DFT results

gaseous Rh(OH)Cl2 was studied in PBE0-D3(BJ)//ωB97X-D3(BJ) (remark: a ground state's spin is unsure), where its singlet–triplet gap (E<sub>T</sub> − E<sub>S</sub>) equals 0.0 kJ/mol.
gaseous CoH(PF3)3 was studied in PBE0-D3(BJ)//ωB97X-D3(BJ), where its singlet–triplet gap (E<sub>T</sub> − E<sub>S</sub>) equals 16.3 kJ/mol.
Within PBE0-D3(BJ)//ωB97X-D3(BJ), gaseous Ru(C2H5)Cl3 (remark: a ground state's spin is unsure) is found to have a singlet–triplet gap (E<sub>T</sub> − E<sub>S</sub>) of -4.0 kJ/mol.
gaseous CoHBr(CO)2(NO) was studied in PW6B95-D3(BJ)//ωB97X-D3(BJ) (remark: spin-contaminated), where its singlet–triplet gap (E<sub>T</sub> − E<sub>S</sub>) equals 37.1 kJ/mol.